At the DFT (PBEsol) level, IrPt2PdSi4 in Pm, monoclinic (+2% (010) biaxial strain, out-of-plane dimension fixed) shows a near-Fermi-level density of states (DOS, window half-width ≈ 0.2 eV) of 0.240 states/eV per atom, an energy relative to the unstrained structure of 15.57 meV atom⁻¹ and a mean in-plane normal stress in the tension-positive convention of 8.055 GPa. At the revTPSS level, ScCoC2 in P4/nmm, tetragonal shows a near-Fermi-level density of states (DOS, window half-width ≈ 0.2 eV) of 0.171 states/eV per atom.